DFT results

When 2D α-In2Se3-like AlInSeTe2 with the bottom-to-top atomic sequence Te-Al-Se-In-Te (relative to polar (tetrahedral site at bottom), AbCaB stacking with both metal sites octahedral and the middle anion centred, own lattice) is calculated with LDA (remark: not checked against measurements; the gap closes away from the polar form, so it's sensitive to the k-mesh), the total energy referenced to the polar state is 250.59 meV per 5-atom cell.
When the metal atom (of those within 4 Å) whose 1s level changes most at an O vacancy (charge +2) in amorphous gallium zinc oxide with an atomic Ga:Zn ratio of 1:5 is calculated with HSE06 on r2SCAN geometries (remark: such values missed their lab check; a learned potential made the glass; some sites include a lasting rearrangement of the glass), the absolute ⁷¹Ga C_Q (mean of 4 sites where that metal is Ga) is 55.2 MHz, the minimum magnitude of C_Q(⁷¹Ga) over 4 such Ga sites is 24.6 MHz, the maximum magnitude of C_Q(⁷¹Ga) over 4 such Ga sites is 67.5 MHz and the std. dev. (1σ) of abs(C_Q) for ⁷¹Ga over 4 sites where the atom is Ga is 20.4 MHz.
When Sc on Hf's site next to a vacancy of O in monoclinic HfO2 (P21/c) (charge +2, spin 1/2, on the O site with 3 Hf at a mean 2.08 Å, about C1 symmetry) is calculated with PBEsol on HSE06 geometries, the integrated spin density summed over all Hf sites is -0.02 electrons, the integrated spin density summed over all O sites is 1.03 electrons and the integrated spin density summed over all Sc sites is -0.01 electrons.
We ran HSE06 on r2SCAN+rVV10 geometries on polar orthorhombic (Pca21) HfO2 with Gd on 6.25% of the cation sites and compensating vacancies on 1.56% of the O sites ((111) film at -2% biaxial strain, one quasi-random Hf30Gd2O63 cell, uniform polarization reversal with the polar and spacer layers swapping roles) (remark: not checked against measurements) and found that its polarization switching barrier is 51.2 meV per formula unit.
When an N atom (bonded to 2 C and Sn, and to Si of the surface) of intact adsorbed Sn(NMe2)4 on α-cristobalite SiO2(101) with 4.9 F per nm² (coverage 0.61 per nm²) is calculated with PBEsol ΔSCF on r2SCAN+rVV10 geometries (remark: not checked against measurements), the N 1s core-level shift (CLS) referenced to N with 2 C and one Sn as bonded neighbors in the isolated Sn(NMe2)4 molecule is 1.92 eV.
When the reaction O-H* + ZrCp(NMe2)3 → O-Zr(C5H5)(NMe2)2* + HNMe2 (first ligand exchange) on hydroxylated bixbyite In2O3(111), with 3.4 bridging OH per nm² (1.78 nm² cell) is calculated with r2SCAN+rVV10 (remark: this method missed its lab check on barriers; a barrierless path may exist; the path ends above the lowest product, and the step's own rise may be far lower), the maximum uphill energy along the full pathway through desorption, from any state to any later one is 0.96 eV.
We ran rev-vdW-DF2 on SiCl4 on the Si-terminated (111) surface of NiSi2 precovered with 15.6 Ni/nm² (in-plane cell area 1.15 nm²) and found that its d(Cl_ads–Ni_surf), shortest is 2.38 angstrom and its length of the longest Cl-Si bond within the adsorbed species is 2.06 angstrom.
We ran transition-state theory on r2SCAN+rVV10 with PBEsol's prefactor on an isolated Au adatom at the B-type step (triangular microfacet) on Ti(0001) (remark: this method missed its lab check on barriers; the program warned about an electronic state; only a scale, as the barrier is under 3 kT) and found that its terrace hopping rate per path at 250 °C is 9.8e+10 s⁻¹ and its terrace hopping rate per path at 400 °C is 1.8e+11 s⁻¹.